Computed values

With LDA, we obtain for a Zr atom occupying a Mo lattice site (Zr(Mo)) in beta-MoB2 (#166) (1 in 8) (remark: doubtful: it includes the strain energy of another functional's geometry) a substitution energy of -0.54 eV.
With HSE06, we obtain for Na substituting for Ca (next to 8 Ge and 4 Pt) in Ca2PtGe3 (P6/mmm) (1 in 8) (remark: doubtful: it includes the strain energy of another functional's geometry) a substitution energy of 1.69 eV.
Calculations on a Li atom occupying an Ag lattice site (Li(Ag)) (site 2 of 3) in Ca4MgAg3 (#123) (1 in 12) with vdW-DF2 (remark: doubtful: it includes the strain energy of another functional's geometry) yield a substitution energy of 0.76 eV.
Calculations on Li substituting for Pd (next to 3 La and 6 Zn) in La3Pd4Zn4 (C2/m) (1 in 12) with r2SCAN+SOC (remark: doubtful: it includes the strain energy of another functional's geometry) yield a substitution energy of 1.54 eV.